Computed values

Crystal & System & Theory & Remark & Result \\
\hline
EtNH2 adsorbed on fluorinated monoclinic HfO2(-111), with 18.3 F per nm² & adsorbed as the whole molecule, 0.76 per square nanometre & r2SCAN+rVV10 in VASP & not checked against measurements; the surface is metastable, as it has a lower form; a bond of the surface opens & adsorption energy (negative if bound) -1.76 eV \\
HCl on θ = 0.25 ML O (fcc hollows, 2×2) on Ir(111) & adsorbed as the whole molecule, 0.98 per square nanometre & r2SCAN+rVV10 & not checked against measurements; at best metastable, as a reacted form is lower in r2SCAN+rVV10 & adsorption energy (negative if bound) -0.63 eV \\
SiMeCl3 adsorbed on bare C54-TiSi2(001) & adsorbed as the whole molecule, 0.64 per square nanometre & r2SCAN+rVV10 & not checked against measurements; the thin slab distorts; the surface is metastable, as it has a lower form; at best metastable, as a reacted form is lower in r2SCAN+rVV10 & adsorption energy (negative if bound) -0.82 eV \\
thiophene adsorbed on bare Si(100), with buckled dimers (p(2×2)) & adsorbed as the whole molecule, 0.85 per square nanometre & r2SCAN+rVV10 & this method missed its lab check & adsorption energy (negative if bound) -2.43 eV \\
HF adsorbate on W(110) & - & rev-vdW-DF2 & this method missed its lab check & adsorption energy (negative if bound) -0.31 eV \\
HfCl$_4$ on a β-Si$_3$N$_4$(10$\bar{1}$0) substrate with NH$_2$ and NH areal densities of 4.5 and 4.5 nm⁻², respectively & adsorbed as the whole molecule, 0.76 per square nanometre & CCSD(T)-corrected RPA+rSE//r2SCAN+rVV10 & not checked against measurements & adsorption energy (negative if bound) -2.15 eV \\
Ni(CO)$_4$/hydroxylated α-Al$_2$O$_3$(0001), bridging OH density 15.3 nm⁻² & adsorbed as the whole molecule, 0.73 per square nanometre & rev-vdW-DF2//r2SCAN+rVV10 & not checked against measurements & adsorption energy (negative if bound) -0.42 eV \\
BH3 adsorbed on Rh(111) precovered with 4.0 Cl per nm² & 1.01 nm² cell & optB88-vdW//rev-vdW-DF2 & the same calculation in rev-vdW-DF2 missed its lab check on clean surfaces & adsorption energy (negative if bound) -2.17 eV; change in adsorption energy from the clean surface (positive if weaker) 0.28 eV \\
P(OMe)3 adsorbed on bare Cu(111) & adsorbed as the whole molecule, 1.14 per square nanometre & rev-vdW-DF2 & the same calculation in r2SCAN+rVV10 missed its lab check & adsorption energy (negative if bound) -1.34 eV \\
adsorbed TiCl$_4$ on a fluorinated monoclinic ZrO$_2$ ($\bar{1}$11) surface carrying 18.0 F atoms per nm² & adsorbed as the whole molecule, 0.75 per square nanometre & RPA@PBEsol//r2SCAN+rVV10 & not checked against measurements; partly dissociated, with a bond stretched by over 18%; the surface is metastable, as it has a lower form; a bond of the surface opens & adsorption energy (negative if bound) -0.92 eV \\
octafluorocyclobutane adsorbed on Si0.5Ge0.5(100), with OH on each dimer's Si and H on its Ge, on alternate sides of the row & adsorbed as the whole molecule, 0.82 per square nanometre & HSE06-D3//r2SCAN+rVV10 & not checked against measurements; one random arrangement of the alloy & adsorption energy (negative if bound) -0.32 eV \\
atomic O adsorbed on TiN(111), with a full layer of NH in the places of the next N & surface concentration 1.08E14 cm-2 & r2SCAN+rVV10 & not checked against measurements; an idealized termination; a bond of the surface opens & adsorption energy (negative if bound) -5.10 eV; adsorption energy (against half a free O2 molecule) -2.27 eV \\